amorphous silicon oxycarbide with 9% C and no H (modelled as Si42C10O64), reaction Si-C + H2S → Si-SH + H-C of one molecule with one Si-C bond, at one 1.89 Å bond picked as typical, with the attacked Si bonded to 2 O and 2 C, and the leaving C to 4 Si at angles of 82°, 112° and 120° to the bond; PBE0-D3(BJ) on r²SCAN+rVV10 geometries (remark: barely checked against measurements; the glass is a bond-switching model; probably about 0.2 eV too low, to judge by coupled cluster on molecules); ΔE‡ (relative to the separated gas molecule and glass): 3.27 eV; activation energy relative to the molecule's lowest-energy state next to the bond: 3.72 eV